Simulation summary

Pt3Mg2Si [R-3m], Pb dopant on a Mg site (PbMg), 1 out of 8 | v2-sregTM | density of states within about 0.4 eV of the Fermi level 0.329 states/eV per atom
YMnCo4 [F-43m], Cd substituting for Mn, 1 in 4 | DFT-HSE06 | density of states within about 0.4 eV of the Fermi level 0.367 states/eV per atom | spin polarisation near the Fermi level 0.66 % | net spin moment of the cell 39.33 μB | largest spin moment on one atom 4.303 μB
IrMgLi2 [P-43m] | DFT (LDA) | density of states within about 0.4 eV of the Fermi level 0.334 states/eV per atom
AlIn4P4Sb [I-4m2] | DFT-PBEsol | density of states within about 0.4 eV of the Fermi level 0.044 states/eV per atom
ZnCo4Si3 [R3] | DFT-PBEsol | density of states within about 0.4 eV of the Fermi level 0.683 states/eV per atom | spin polarisation near the Fermi level -24.70 % | largest spin moment on one atom 0.468 μB
AuAgRh2P4O16 [C2/m] | BEEF-vdW | density of states within about 0.4 eV of the Fermi level 0.479 states/eV per atom | largest spin moment on one atom 0.001 μB
CaCu2Al [P63/mmc] | mBEEF (remark: doubtful) | density of states within about 0.4 eV of the Fermi level 0.440 states/eV per atom
Pd5InGe [P4/mmm] | r2SCAN-L | density of states within about 0.4 eV of the Fermi level 0.379 states/eV per atom
discandium carbide (Sc2C) [P-3m1], B dopant on a C site (BC), 1 out of 9 | DFT-PBEsol | density of states within about 0.4 eV of the Fermi level 0.848 states/eV per atom
NbW3S3Se5 [Pm] | rVV10 | density of states within about 0.4 eV of the Fermi level 0.283 states/eV per atom
ordered Hf1.5Ti0.5N [Amm2], neutral missing N atom (VN) (next to 4 Hf and 2 Ti), periodic cell with 24 atoms | DFT-PBEsol | density of states within about 0.4 eV of the Fermi level 0.546 states/eV per atom
AlB2P3 [P3m1], Si dopant on a B site (SiB) (site 4 of 4), with 8.33% silicon | DFT-PBEsol | density of states within about 0.4 eV of the Fermi level 0.172 states/eV per atom